## largely disordered Zr$_{3}$Ir/a-Al$_{2}$O$_{3}$ interface, with 4.5 O/nm² at the interface
r2SCAN meta-GGA results
remark: a learned potential made the glass; this method failed its lab check
gate electrode EWF: 3.535 eV

## monolayer HfS$_{2}$ on an Ag (110) electrode
r2SCAN+rVV10 with HSE06 band edges results
remark: this method failed a lab check: a barrier's change between two contacts, against spectra
Φ$_{Bn}$: 0.244 eV
Φ$_{Bp}$: 1.809 eV

## Pnnm PtO2(010) on F-43m AlSb(110)
r2SCAN+rVV10 results
work of separation (WoS): 3.61 J/m^2
shortest interatomic distance across the interface: 1.76 Å
interface dipole potential step ΔV: 2.80 eV

## trigonal Sc$_{2}$C (01$\bar{1}$1) grown on scheelite-type SrZnF$_{4}$ (101)
r2SCAN+rVV10 results
shortest interatomic distance across the interface: 2.03 Å
interface dipole potential step ΔV: 0.16 eV

## cubic ZrIr$_{3}$ (100)/cubic PbS (100)
r2SCAN+rVV10 with HSE06 band edges results
remark: this method failed a lab check: a barrier's change between two metals on one substrate
Φ$_{Bp}$: 0.21 eV

## cubic PbSe (110) grown on cubic Cu$_{3}$NbS$_{4}$ (110)
r2SCAN+rVV10 results
work of separation (WoS): 0.72 J/m^2
shortest interatomic distance across the interface: 2.30 Å
interface dipole potential step ΔV: -0.50 eV

## cubic RbI (100)/tetragonal Ga$_{2}$AsP (100) [zincblende (110)]
r2SCAN+rVV10 with HSE06 band edges results
valence band lineup (RbI measured from Ga$_{2}$AsP): -1.26 eV
conduction band lineup (RbI measured from Ga$_{2}$AsP): 1.58 eV

## trigonal CaMg$_{2}$Sb$_{2}$ (0001)/tetragonal BaSrTi$_{2}$O$_{6}$ (110) [perovskite (100)]
r2SCAN+rVV10 with HSE06 band edges results
valence band lineup (CaMg$_{2}$Sb$_{2}$ measured from BaSrTi$_{2}$O$_{6}$): 3.42 eV
conduction band lineup (CaMg$_{2}$Sb$_{2}$ measured from BaSrTi$_{2}$O$_{6}$): 1.29 eV

## ZrBi on AlN (000$\bar{1}$)
r2SCAN with HSE06 band edges results
remark: this method failed its lab check
Φ$_{Bn}$: 1.83 eV
Φ$_{Bp}$: 3.78 eV

## crystalline OsPt/a-HfO$_{2}$ interface
r2SCAN with HSE06 band edges results
remark: a learned potential made the glass; doubtful
Φ$_{Bp}$: 2.839 eV

## Cu (111)/HfO$_{2}$ (111) (baddeleyite type)
r2SCAN+rVV10 results
metal–substrate distance: 1.64 Å

## cubic CuBr (110)/fluorite CaF$_{2}$ (110)
r2SCAN+rVV10 with HSE06 band edges results
valence band lineup (CuBr measured from CaF$_{2}$): 4.60 eV
conduction band lineup (CuBr measured from CaF$_{2}$): -2.71 eV

## V$_{4}$As$_{3}$ on β-Ga$_{2}$O$_{3}$ (100)
r2SCAN with HSE06 band edges results
remark: this method failed its lab check
Φ$_{Bn}$: 0.64 eV
Φ$_{Bp}$: 3.55 eV

## Ni (111)/thortveitite-structured Y$_{2}$Si$_{2}$O$_{7}$ (111)
r2SCAN+rVV10 results
remark: this method failed a lab check: a work of adhesion's change between two substrates
interfacial cleavage energy: 0.99 J/m^2
adhesion work (no more than twice the surface energy of the metal): 0.99 J/m^2
angle of contact: 127 degrees

## 2D heterostructure PtSTe/Mo$_{0.75}$W$_{0.25}$Se$_{2}$
HSE06 with r2SCAN's spin-orbit shift results
calculated band gap E$_{g}$ of Mo$_{0.75}$W$_{0.25}$Se$_{2}$: 1.776 eV
calculated band gap E$_{g}$ of PtSTe: 1.230 eV

## cubic LaSb (100) grown on rhombohedral BaSiF$_{6}$ (11$\bar{2}$0)
r2SCAN+rVV10 results
shortest interatomic distance across the interface: 2.66 Å
interface dipole potential step ΔV: 0.42 eV